Task: estimate the r2SCAN ΔSCF result for a Ga atom (neighbours O at 1.85, 1.91, 1.99, 2.00 and 2.02 Å; nearest metal In at 3.04 Å; 2.62 Å from the defect) at interstitial H (charge +1; as a hydroxyl; nearest metals In at 2.6 Å, In at 2.6 Å, Ga at 2.6 Å, Ga at 2.7 Å and In at 3.0 Å) in amorphous multicomponent oxide with In, Ga and Zn cations in a mole ratio of 3:2:1 (remark: not checked against measurements; a learned potential made the glass; without the cell's charged background, about 0.2 eV higher per unit of positive charge).
Answer: core-electron binding energy shift ΔCEBE of Ga 2p from the Ga mean in the defect-free film 0.02 eV

Task: estimate the HSE06 ΔSCF on r2SCAN geometries result for a Ga atom (neighbours O at 1.86, 1.88 and 1.89 Å; H at 1.56 Å; nearest metal Ga at 3.03 Å; 1.56 Å from the defect) at an O vacancy holding one H (charge -1; as H on metal; the missing O was bonded to 2 Ga and 1 Zn; nearest metals Ga at 1.7 Å, Ga at 2.0 Å, Zn at 2.2 Å, Ga at 3.6 Å and Ga at 3.6 Å) in amorphous Ga-Zn oxide (Ga:Zn = 1:1) (remark: not checked against measurements; a learned potential made the glass; metals trap two of the electrons; without the cell's charged background, about 0.2 eV higher per unit of positive charge).
Answer: core-electron binding energy shift ΔCEBE of Ga 2p from the Ga mean in the defect-free film -0.25 eV

Q: What does HSE06 ΔSCF on r2SCAN geometries give for a Ga atom (neighbours O at 1.83, 1.85, 1.88 and 2.00 Å; nearest metal Zn at 3.10 Å; 2.0 Å from the defect) at an O vacancy (charge +2; the missing O was bonded to 1 Ga and 3 Zn; nearest metals Ga at 2.0 Å, Zn at 2.1 Å, Zn at 2.7 Å, Zn at 2.8 Å and Ga at 3.4 Å) in amorphous In-Ga-Zn oxide (In:Ga:Zn = 1:3:6) (remark: not checked against measurements; a learned potential made the glass; without the cell's charged background, about 0.2 eV higher per unit of positive charge)?
A: The core-electron binding energy shift ΔCEBE of Ga 2p from the Ga mean in the defect-free film is 0.70 eV.

Q: What does LAK ΔSCF on r2SCAN geometries give for a Ga atom (neighbours O at 1.81, 1.83, 1.83 and 1.84 Å; nearest metal Ga at 3.10 Å; 2.43 Å from the defect) at interstitial H (charge +1; as a hydroxyl; nearest metals Ga at 2.4 Å, Ga at 2.5 Å, In at 2.6 Å, In at 2.6 Å and In at 2.7 Å) in amorphous In-Ga mixed oxide with a molar In-to-Ga ratio of 1:1 (remark: not checked against measurements; a learned potential made the glass; without the cell's charged background, about 0.2 eV higher per unit of positive charge)?
A: The core-electron binding energy shift ΔCEBE of Ga 2p from the Ga mean in the defect-free film is 0.19 eV.

Q: What does LAK ΔSCF on r2SCAN geometries give for a Ga atom (neighbours O at 1.91, 1.91, 1.91 and 2.12 Å; H at 1.67 Å; nearest metal In at 3.13 Å; 1.67 Å from the defect) at an O vacancy holding two H (charge 0; as two H on metals; the missing O was bonded to 1 In and 2 Ga; nearest metals Ga at 1.9 Å, Ga at 2.0 Å, In at 2.5 Å, In at 3.1 Å and In at 3.3 Å) in amorphous In-Ga mixed oxide with a molar In-to-Ga ratio of 2:1 (remark: not checked against measurements; a learned potential made the glass)?
A: The core-electron binding energy shift ΔCEBE of Ga 2p from the Ga mean in the defect-free film is -0.07 eV.

Q: What does LAK ΔSCF on r2SCAN geometries give for a Ga atom (neighbours O at 1.87, 1.92, 1.98 and 2.13 Å; H at 1.63 Å; nearest metal Ga at 3.11 Å; 1.63 Å from the defect) at interstitial H (charge -1; as H on metal; nearest metals Ga at 1.6 Å, Ga at 2.0 Å, Ga at 2.9 Å, Ga at 3.0 Å and In at 3.1 Å) in amorphous In-Ga mixed oxide with a molar In-to-Ga ratio of 1:2 (remark: not checked against measurements; a learned potential made the glass; usually not the lowest form at this charge; without the cell's charged background, about 0.2 eV higher per unit of positive charge)?
A: The core-electron binding energy shift ΔCEBE of Ga 2p from the Ga mean in the defect-free film is -0.43 eV.

Task: estimate the r2SCAN ΔSCF on HSE06 geometries result for a Ga atom (bonded to 3 O at 1.88 to 2.10 Å and 1 Zn at 2.46 Å; 1.4 Å from the defect's centre; 2.7 Å into the amorphous InGaZnO4 from the interface) at an O vacancy (charge 0; 3.9 Å into the amorphous InGaZnO4 from the interface) in a stack of amorphous Al2O3 on amorphous InGaZnO4 (remark: atoms' shifts narrowly missed their lab check; one small model of the interface; includes a wider rearrangement of the stack).
Answer: ΔEB(Ga 2p) referenced to the average line position inside the a-InGaZnO₄ layer without the defect -1.09 eV

Task: estimate the HSE06 ΔSCF on r2SCAN geometries result for a Ga atom (neighbours O at 1.87, 1.96, 1.97, 1.98 and 2.05 Å; nearest metal In at 3.04 Å; 3.98 Å from the defect) at an O vacancy (charge +2; the missing O was bonded to 4 In; nearest metals In at 2.0 Å, In at 2.3 Å, In at 2.3 Å, In at 2.4 Å and Ga at 3.8 Å) in amorphous multicomponent oxide with In, Ga and Zn cations in a mole ratio of 2:3:1 (remark: not checked against measurements; a learned potential made the glass; includes a lasting rearrangement of the glass; without the cell's charged background, about 0.2 eV higher per unit of positive charge).
Answer: core-electron binding energy shift ΔCEBE of Ga 2p from the Ga mean in the defect-free film 0.38 eV

Task: estimate the HSE06 ΔSCF result for a Ga atom (bonded to 3 As at 2.40 to 2.42 Å; 2.6 Å from the defect's centre; 1.4 Å into the In0.5Ga0.5As from the interface) at an As dangling bond (backed by two Ga and one In) with added F (charge 0; 0.9 Å into the In0.5Ga0.5As from the interface) in a stack of Al₂O₃-covered In₀.₅Ga₀.₅As(110) (remark: atoms' shifts narrowly missed their lab check; one small model of the interface; the alloy is an ordered stand-in).
Answer: XPS binding-energy shift of Ga 2p from the same atom's defect-free value -0.14 eV

Q: What does HSE06 ΔSCF on r2SCAN geometries give for Pb on the Ga site in beta-gallia (charge -1, on the Ga site with 6 O at 1.94 to 2.07 Å, atom: Ga with 6 O at 1.90 to 2.05 Å, 3.1 Å from the defect) (remark: such values missed their lab check, which had only other elements)?
A: The Ga 2p BE shift referenced to the same crystallographic site in the pristine host is -0.50 eV and the Ga 2p core-level shift with respect to the site-averaged pristine bulk value is -0.54 eV.

Q: What does r2SCAN ΔSCF give for a Ga atom (neighbours O at 1.83, 1.85 and 1.88 Å; H at 1.63 Å; nearest metal Zn at 2.96 Å; 1.63 Å from the defect) at an O vacancy holding two H (charge +2; as one H on metal and a hydroxyl; the missing O was bonded to 1 In, 1 Ga and 2 Zn; nearest metals Ga at 1.9 Å, Zn at 2.0 Å, In at 2.6 Å, Ga at 3.3 Å and Zn at 3.5 Å) in amorphous multicomponent oxide with In, Ga and Zn cations in a mole ratio of 1:1:4 (remark: not checked against measurements; a learned potential made the glass; the structure isn't a minimum in HSE06; without the cell's charged background, about 0.2 eV higher per unit of positive charge)?
A: The core-electron binding energy shift ΔCEBE of Ga 2p from the Ga mean in the defect-free film is 0.42 eV.

Q: What does HSE06 ΔSCF give for a Ga atom (bonded to 3 N at 1.91 to 2.00 Å and 1 O at 1.94 Å; bonded to the added O; 1.2 Å into the Al0.25Ga0.75N from the interface at the N face (000-1) of Al0.25Ga0.75N) at an N dangling bond (backed by two Al and one Ga) with O in place of the N (charge 0; 1.0 Å into the Al0.25Ga0.75N from the interface at the N face (000-1) of Al0.25Ga0.75N) in a stack of SiO₂/Al₀.₂₅Ga₀.₇₅N (polar faces) (remark: atoms' shifts narrowly missed their lab check; one small model of the interface)?
A: The Ga 2p BE shift (reference: mean line position inside defect-free Al₀.₂₅Ga₀.₇₅N) is 0.88 eV.

Q: What does r2SCAN ΔSCF on HSE06 geometries give for a Ga atom (bonded to 3 N at 1.91 to 1.93 Å and 1 O at 2.03 Å; bonded to the added O; 1.0 Å into the GaN from the interface at the Ga face (0001) of GaN) at an N vacancy with added O (charge +1; 1.6 Å into the GaN from the interface at the Ga face (0001) of GaN) in a stack of fully strained Al₀.₂₅Ga₀.₇₅N epilayer on GaN(0001) (remark: atoms' shifts narrowly missed their lab check; one small model of the interface; the alloy is an ordered stand-in)?
A: The XPS binding-energy shift of Ga 2p from the same atom's defect-free value is 0.89 eV.

Task: estimate the r2SCAN ΔSCF result for a Ga atom (neighbours O at 1.85, 1.87, 1.90, 2.00 and 2.03 Å; nearest metal Ga at 2.92 Å; 2.24 Å from the defect) at an O vacancy (charge +2; the missing O was bonded to 3 In and 1 Ga; nearest metals In at 2.2 Å, Ga at 2.2 Å, In at 2.3 Å, In at 2.5 Å and In at 3.3 Å) in amorphous In-Ga mixed oxide with a molar In-to-Ga ratio of 3:1 (remark: not checked against measurements; a learned potential made the glass; the structure isn't a minimum in HSE06; without the cell's charged background, about 0.2 eV higher per unit of positive charge).
Answer: core-electron binding energy shift ΔCEBE of Ga 2p from the Ga mean in the defect-free film 0.12 eV

Q: What does PBEsol ΔSCF on r2SCAN geometries give for Mg on Ga's site next to a vacancy of P in zinc-blende GaP in F-43m (charge 0, atom: Ga with 3 P at 2.38 to 2.41 Å, 2.1 Å from the defect) (remark: such values missed their lab check, which had only other elements; one k-point can split like atoms by about 0.3 eV; less sure, as charge may have moved towards the hole)?
A: The Ga 2p core-level binding energy shift from the defect-free crystal is -0.11 eV.

Q: What does HSE06 ΔSCF on r2SCAN geometries give for a Ga atom (neighbours O at 1.82, 1.84 and 1.88 Å; H at 1.58 Å; nearest metal Zn at 2.90 Å; 1.58 Å from the defect) at an O vacancy with one H 4.1 Å away (charge -1; as H on metal; the missing O was bonded to 2 Ga and 1 Zn; the metals nearest to the vacant site are Zn at 1.3 Å, Ga at 1.4 Å, Ga at 2.5 Å, Ga at 3.3 Å and Ga at 3.7 Å) in amorphous Ga-Zn mixed oxide with a molar Ga-to-Zn ratio of 2:1 (remark: not checked against measurements; a learned potential made the glass; metals trap two of the electrons; includes a lasting rearrangement of the glass; without the cell's charged background, about 0.2 eV higher per unit of positive charge)?
A: The core-electron binding energy shift ΔCEBE of Ga 2p from the Ga mean in the defect-free film is -0.13 eV.